Ni4CuAl3 (P4/mmm) was studied in PBEsol, where its mass density equals 6.860 g cm⁻³, its mean NN distance equals 2.459 Å, its a equals 5.620 Å, its cell parameter along the c axis equals 2.906 Å and its average nearest-neighbor distance at the 8-coordinate Cu site equals 2.468 Å.

cubic NdLaCrGa6 (F-43m, #216) was studied in PBE, where its mass density equals 6.892 g cm⁻³, its mean NN distance equals 2.685 Å, its a equals 8.988 Å and its average nearest-neighbor distance at the 12-coordinate Nd site equals 3.191 Å.

Within LDA, wurtzite zinc telluride is found to have a mass density of 5.909 g cm⁻³, a mean NN distance of 2.601 Å, an a of 4.236 Å, a cell parameter along the c axis of 6.979 Å and an average nearest-neighbor distance at the 4-coordinate Te site of 2.602 Å. Experiment gives ZnTe (P63mc) a = 4.31, c = 7.09 Å (hexagonal high-temperature form, high-temperature form, above 430 C). Experiment gives ZnTe (F-43m) a density of 5.65 g/cm³.

monoclinic Al4AsPSb2 (Pm, #6) was studied in PBE, where its mass density equals 3.666 g cm⁻³, its mean NN distance equals 2.490 Å, its a equals 5.890 Å, its b-axis length equals 4.187 Å, its cell parameter along the c axis equals 8.401 Å and its lattice angle β of the conventional cell equals 90.02 degrees.

orthorhombic In2AlSb3 (Imm2, #44) was studied in PBEsol, where its mass density equals 5.274 g cm⁻³, its mean NN distance equals 2.716 Å, its a equals 4.526 Å, its b-axis length equals 13.55 Å, its cell parameter along the c axis equals 6.386 Å and its average nearest-neighbor distance at the 4-coordinate Sb site equals 2.769 Å.

trigonal BiTaTe2Se2 (P3m1, #156) was studied in PBE+D3(BJ), where its mass density equals 8.531 g cm⁻³, its mean NN distance equals 2.823 Å, its a equals 3.631 Å, its cell parameter along the c axis equals 13.69 Å and its average nearest-neighbor distance at the 3-coordinate Te site equals 3.043 Å.

Within r2SCAN, orthorhombic CoNi2B3 (Cmcm, #63) is found to have a mass density of 7.408 g cm⁻³, a mean NN distance of 1.928 Å, an a of 2.898 Å, a b-axis length of 7.249 Å and a cell parameter along the c axis of 8.910 Å.

In4PAs2Sb (P3m1) (P3m1 order with 30% unlike pairs) was studied in r2SCAN, where its mass density equals 5.377 g cm⁻³, its mean NN distance equals 2.641 Å, its a equals 4.352 Å and its cell parameter along the c axis equals 28.69 Å.

orthorhombic Ga3PAs2 (Imm2, #44) was studied in PBE, where its mass density equals 4.754 g cm⁻³, its mean NN distance equals 2.421 Å, its a equals 4.005 Å, its b-axis length equals 12.01 Å, its cell parameter along the c axis equals 5.662 Å and its average nearest-neighbor distance at the 4-coordinate Ga site equals 2.453 Å.

Within PBEsol, trigonal MgHgNF (P3m1, #156) is found to have a mass density of 6.745 g cm⁻³, a mean NN distance of 2.006 Å, an a of 3.491 Å, a cell parameter along the c axis of 6.014 Å and a mean first-shell distance at the Hg site of 2.046 Å.

Within PBE, orthorhombic Sr2TiSnO6 (Pmm2, #25) is found to have a mass density of 5.543 g cm⁻³, a mean NN distance of 2.110 Å, an a of 4.026 Å, a b-axis length of 8.009 Å, a cell parameter along the c axis of 4.068 Å and an average nearest-neighbor distance at the 12-coordinate Sr site of 2.854 Å.

tetragonal Mn2PtNi9 (P4/mmm, #123) was studied in PBEsol, where its mass density equals 10.37 g cm⁻³, its mean NN distance equals 2.483 Å, its a equals 3.541 Å, its cell parameter along the c axis equals 10.64 Å and its average nearest-neighbor distance at the 12-coordinate Mn site equals 2.489 Å.

AgBi (P4/mmm) was studied in PBEsol, where its mass density equals 11.27 g cm⁻³, its mean NN distance equals 3.156 Å, its a equals 3.339 Å, its cell parameter along the c axis equals 4.190 Å and its average nearest-neighbor distance at the 12-coordinate Ag site equals 3.217 Å.

orthorhombic Zr3TiSe8 (Pmm2, #25) was studied in LDA, where its mass density equals 5.987 g cm⁻³, its mean NN distance equals 2.615 Å, its a equals 4.480 Å, its b-axis length equals 9.079 Å, its cell parameter along the c axis equals 6.500 Å and its mean first-shell distance at the Se site equals 2.914 Å.

Within PBEsol, monoclinic H2InFeS4 (Pm, #6) is found to have a mass density of 3.811 g cm⁻³, a mean NN distance of 1.943 Å, an a of 3.550 Å, a b-axis length of 4.473 Å, a cell parameter along the c axis of 8.444 Å and a lattice angle β of the conventional cell of 102.1 degrees.

Within PBE+D3(BJ), hexagonal PTaC2 (P6_3mc, #186) is found to have a mass density of 8.480 g cm⁻³, a mean NN distance of 1.859 Å, an a of 3.037 Å, a cell parameter along the c axis of 11.57 Å and an average nearest-neighbor distance at the 3-coordinate P site of 1.825 Å.

Within PBEsol, tetragonal Cs2CuBiF6 (P4/mmm, #123) is found to have a mass density of 5.452 g cm⁻³, a mean NN distance of 2.375 Å, an a of 4.464 Å, a cell parameter along the c axis of 9.970 Å and an average nearest-neighbor distance at the 4-coordinate Cs site of 2.958 Å.

trigonal Sc2AlB3N6 (P3m1, #156) was studied in r²SCAN+D3(BJ), where its mass density equals 3.047 g cm⁻³, its mean NN distance equals 1.787 Å, its a equals 2.700 Å, its cell parameter along the c axis equals 20.15 Å and its mean first-shell distance at the Sc site equals 2.111 Å.

trigonal Hf3NbFe8 (P3m1, #156) was studied in PBE, where its mass density equals 10.73 g cm⁻³, its mean NN distance equals 2.574 Å, its a equals 4.905 Å, its cell parameter along the c axis equals 7.982 Å and its average nearest-neighbor distance at the 16-coordinate Nb site equals 2.894 Å.

Si7Ge (P-43m) (+1.2% biaxial strain in the (001) plane) was studied in r2SCAN, where its mass density equals 2.699 g cm⁻³, its mean NN distance equals 2.374 Å, its minimum first-shell coordination distance d_min of Ge equals 2.403 Å, its longest Ge bond length in the first coordination shell equals 2.403 Å and its strain perpendicular to the (001) plane equals -0.877 %.

Within PBE, tetragonal SrF2 (strontium fluoride) (P4_2/mnm, #136) is found to have a mass density of 3.462 g cm⁻³, a mean NN distance of 2.436 Å, an a of 5.569 Å, a cell parameter along the c axis of 3.886 Å and a min. NN distance for Sr of 2.436 Å. In experiments on SrF2 (fluorite, Fm-3m), the density is 4.25 g/cm³ (directly measured, not X-ray density).

Within r²SCAN+D3(BJ), trigonal In8Se5S3 (P3m1, #156) is found to have a mass density of 5.144 g cm⁻³, a mean NN distance of 2.598 Å, an a of 3.966 Å, a cell parameter along the c axis of 33.40 Å and an average nearest-neighbor distance at the 4-coordinate In site of 2.645 Å.

Within PBE, rhombohedral BiTiO3 (R3m, #160) is found to have a mass density of 7.821 g cm⁻³, a mean NN distance of 2.050 Å, an a of 5.649 Å, a cell parameter along the c axis of 7.027 Å and an average nearest-neighbor distance at the 6-coordinate Ti site of 2.013 Å.

Within PBEsol, Ag2GaAlO4 (C2/m) is found to have a mass density of 7.200 g cm⁻³, a mean NN distance of 2.065 Å, an a of 11.84 Å, a b-axis length of 2.885 Å, a cell parameter along the c axis of 5.085 Å and a lattice angle β of the conventional cell of 91.43 degrees.

tetragonal Sn5S4Se (I4/mmm, #139) was studied in LDA, where its mass density equals 5.620 g cm⁻³, its mean NN distance equals 2.839 Å, its a equals 4.061 Å, its cell parameter along the c axis equals 28.70 Å and its average nearest-neighbor distance at the 6-coordinate Sn site equals 2.871 Å.

Within PBEsol, stannite-type copper zinc germanium sulfide is found to have a mass density of 4.492 g cm⁻³, a mean NN distance of 2.266 Å, an a of 5.256 Å, a cell parameter along the c axis of 10.53 Å and an average nearest-neighbor distance at the 4-coordinate S site of 2.278 Å. Experiment gives it a density of 4.354 g/cm³ (stannite, 300 K, X-ray) and a = 5.342, c = 10.513 Å (stannite, 300 K).

trigonal Ga3AlP4 (P3m1, #156) was studied in PBE, where its mass density equals 3.584 g cm⁻³, its mean NN distance equals 2.381 Å, its a equals 3.882 Å, its cell parameter along the c axis equals 12.78 Å and its average nearest-neighbor distance at the 4-coordinate P site equals 2.384 Å.

Within PBE, trigonal In2F (P-3m1, #164) is found to have a mass density of 6.313 g cm⁻³, a mean NN distance of 2.704 Å, an a of 3.315 Å, a cell parameter along the c axis of 6.870 Å and an average nearest-neighbor distance at the 3-coordinate In site of 2.704 Å.

Within PBEsol, cubic Ti3Fe5 (Im-3m, #229) (-3% (001) biaxial strain) is found to have a mass density of 7.533 g cm⁻³, a mean NN distance of 2.475 Å, a minimum first-shell coordination distance d_min of Fe of 2.475 Å, a longest Fe bond length in the first coordination shell of 2.475 Å and a strain perpendicular to the (001) plane of 2.829 %.

Within PBEsol, hexagonal CsYO2 (P6_3/mmc, #194) is found to have a mass density of 5.867 g cm⁻³, a mean NN distance of 2.492 Å, an a of 3.506 Å, a cell parameter along the c axis of 13.50 Å and an average nearest-neighbor distance at the 6-coordinate Y site of 2.312 Å.

hexagonal Ta2Hf3Si (P6_3/mmc, #194) was studied in PBEsol, where its mass density equals 13.13 g cm⁻³, its mean NN distance equals 2.577 Å, its a equals 5.958 Å, its cell parameter along the c axis equals 7.615 Å and its average nearest-neighbor distance at the 6-coordinate Hf site equals 2.842 Å.

Within PBEsol, tetragonal Li12CrMoN8 (P-4m2, #115) is found to have a mass density of 2.767 g cm⁻³, a mean NN distance of 1.933 Å, an a of 6.517 Å, a cell parameter along the c axis of 4.849 Å and an average nearest-neighbor distance at the 4-coordinate Cr site of 1.755 Å.